DFT results

Pd(111) bonded to BaWO<sub>4</sub>(001) | r2SCAN+rVV10 with HSE06 band edges | electron Schottky barrier: 2.72 eV
Cmcm La<sub>3</sub>TaO<sub>7</sub>(110)/R-3m RbPrSe<sub>2</sub>(0001) interface | r2SCAN+rVV10 | interfacial work of separation: 1.20 J m⁻² | shortest interfacial contact distance: 2.56 Å | interface dipole potential step ΔV: 1.50 eV
La<sub>3</sub>MgBi<sub>5</sub> (11-20) (space group #193) | r2SCAN+rVV10 | work function φ: 3.75 eV
Pa-3 SrN2O6(100) on Pnma Cs2S(100) | r2SCAN+rVV10 | interfacial work of separation: 0.242 J m⁻² | shortest interfacial contact distance: 3.15 Å | interface dipole potential step ΔV: 2.67 eV
Fd-3m Si(100) covered by Cmme Pb<sub>2</sub>OClF(010) | r2SCAN+rVV10 with HSE06 band edges | band offset VBM(Pb<sub>2</sub>OClF) − VBM(Si): -2.11 eV | band offset CBM(Pb<sub>2</sub>OClF) − CBM(Si): 0.110 eV
P6/mmm LaZn<sub>5</sub>(0001)/P2<sub>1</sub>2<sub>1</sub>2<sub>1</sub> KAs(001) interface | r2SCAN+rVV10 (remark: this method failed a lab check: work of separation) | interfacial work of separation: 0.718 J m⁻²
Fm-3m PbSe(110) covered by Fd-3m Lu<sub>2</sub>Sn<sub>2</sub>O<sub>7</sub>(110) | r2SCAN+rVV10 with HSE06 band edges | band offset VBM(Lu<sub>2</sub>Sn<sub>2</sub>O<sub>7</sub>) − VBM(PbSe): -2.69 eV | band offset CBM(Lu<sub>2</sub>Sn<sub>2</sub>O<sub>7</sub>) − CBM(PbSe): 1.45 eV
In<sub>7</sub>GaP<sub>8</sub> (100) (space group #216) | r2SCAN+rVV10 | E<sub>surf</sub>: 1.11 J m⁻²